First-principles data

We ran r2SCAN+rVV10 on an m-ZrO2 (001) slab in vacuum (P21/c, 6 cation layers) (2×1 cell, bare, 2 In_Zr + 1 V_O per 54 Å² cell, dopants in the second cation layer) (remark: this method missed its lab check; the doped film is only metastable with the dopants in the middle) and found that its segregation energy of In from the film's middle, negative if favorable is -0.280 eV per In.